| Compound | Case | Theory | Remark | Molar enthalpy of reaction, Δ_rH_m, at 298 K [kJ mol⁻¹] |
|---|---|---|---|---|
| gas-phase reaction Mo(iPr-amd)3 + H2 → MoH(iPr-amd)2 + HiPr-amd | iPr-amd: N,N'-diisopropylacetamidinato | r2SCAN-D4//PBE0-D3(BJ) | not checked against measurements | 167.1 |
| gas-phase reaction Ge(NEtMe)4 → Ge(NHMe)(NEtMe)3 + C2H4 | - | r2SCAN-D4//PBE0-D3(BJ) | not checked against measurements | 87.2 |